Simulation summary

Calculations on a near-interface oxygen vacancy in the a-Al<sub>2</sub>O<sub>3</sub>/ZnO(11-20) stack (z = 1.3 Å into a-Al<sub>2</sub>O<sub>3</sub> (z = 0 at interface 2), bonding neighbors: 2 Al, 1 Zn) with TASK (remark: one site in one model; shallow levels aren't counted; a lower structure may be missing) yield a q (E<sub>VBM</sub> ≤ E<sub>F</sub> ≤ E<sub>CBM</sub>, ZnO) of 2 e.